Within r²SCAN, NdNiSb2 (101) (P4/nmm) is found to have a r2SCAN-calculated oxygen adsorption energy ΔE_O of -1.16 eV.
Within r²SCAN, the (110) surface of FeBi2 (I4/mcm) is found to have a r2SCAN-calculated oxygen adsorption energy ΔE_O of 1.13 eV.
Within r²SCAN, Fe2Mn3Si3 (0001) (P63/mcm) is found to have a r2SCAN-calculated oxygen adsorption energy ΔE_O of -0.80 eV, a r2SCAN-calculated nitrogen adsorption energy ΔE_N of -0.45 eV and a r2SCAN-calculated ΔΔE_ads(N − O) of 0.35 eV.
AgAu5In2Pd10Sn2 (001) (C2/m) (slab: large) was studied in r²SCAN, where its r2SCAN-calculated oxygen adsorption energy ΔE_O equals 2.50 eV, its ΔE_OOH* (r2SCAN) equals 4.34 eV and its ΔE(O*) − ΔE(OOH*) computed with r2SCAN equals -1.83 eV.
Within r²SCAN, Au4Pd5Ti (010) (Cmmm) (slab: large) is found to have a r2SCAN-calculated oxygen adsorption energy ΔE_O of 2.90 eV, a ΔE_OOH* (r2SCAN) of 4.50 eV and a ΔE(O*) − ΔE(OOH*) computed with r2SCAN of -1.60 eV.
The (01-12) surface of NiPt (R-3m) (slab: large) was studied in r²SCAN, where its r2SCAN-calculated oxygen adsorption energy ΔE_O equals 0.85 eV.
Within r²SCAN, Ag2Te2Se (R-3m) is found to have a r2SCAN-calculated oxygen adsorption energy ΔE_O of 1.93 eV, a ΔE_OH* (r2SCAN) of 0.79 eV and a ΔE(O*) − ΔE(OH*) computed with r2SCAN of 1.14 eV.
Cu5F2Li2Na3O6 (001) (P21/m) (slab: large) was studied in r²SCAN, where its r2SCAN-calculated oxygen adsorption energy ΔE_O equals 4.13 eV, its ΔE_OOH* (r2SCAN) equals 4.57 eV and its ΔE(O*) − ΔE(OOH*) computed with r2SCAN equals -0.45 eV.